Computed values

When In₃Ag₂Y₂ (C2/m, No. 12) is calculated with PET-OMat-S (machine-learned potential), the bulk modulus is 66 GPa.
We ran PET-MAD-S 1.6 (machine-learned potential) on ordered BaSrSi₀.₅Ge₀.₅ (P4̄m2, No. 115) and found that its bulk modulus is 28 GPa.
We ran DFT (r2SCAN) on ordered Mg₀.₅Cd₀.₅S (P3̄m1, No. 164) and found that its bulk modulus is 80 GPa.
We ran EAM (force field) on Pt2Cu4Al (R3m) and found that its bulk modulus is 142 GPa.
We ran PET-OMat-S (machine-learned potential) on FeAlAu₂O₄ (R3̄m, No. 166) and found that its bulk modulus is 142 GPa.
We ran PET-OMat-S (machine-learned potential) on Hf3Zr3GeSi2 (P-62m) (on the lattice of Hf3Ti3GeSi2) and found that its bulk modulus is 198 GPa.
We ran hybrid DFT (HSE06) on Al₂CrTa₃C₂ (P3m1, No. 156) and found that its bulk modulus is 206 GPa.
When Rh₃ScZr₂ (Immm, No. 71) is calculated with PET-OMat-S (machine-learned potential), the bulk modulus is 151 GPa.
We ran MACE-MPA-0 (machine-learned potential) on Bi₂Ba₃S₇ (I4/mmm, No. 139) and found that its bulk modulus is 36 GPa.
We ran DFT-PBEsol on Pd₃Ir₃ScY₅ (Imm2, No. 44) and found that its bulk modulus is 125 GPa.
We ran SevenNet-0 (machine-learned potential) on SnZrSr₂O₆ (P2₁/c, No. 14) and found that its bulk modulus is 145 GPa.
We ran PET-OMat-S (machine-learned potential) on ordered MnSe₀.₅Te₀.₅ (Cm, No. 8) and found that its bulk modulus is 35 GPa.
When Pd₄Co₃Fe₂ (C2/m, No. 12) is calculated with SevenNet-0 (machine-learned potential) (remark: doubtful: it relaxed to a cell whose proportions differ from the given one's by over 8%), the bulk modulus is 153 GPa.
We ran DFT (r2SCAN) on LuSc2ZnN (P4/mmm) and found that its bulk modulus is 109 GPa.
We ran DFT-PBEsol on PbSn₃Co₂ (Fmm2, No. 42) and found that its bulk modulus is 109 GPa.
When Sn₂PtLaSi (I4mm, No. 107) (on the lattice of LaPtGe2Si) is calculated with hybrid DFT (HSE06), the bulk modulus is 189 GPa.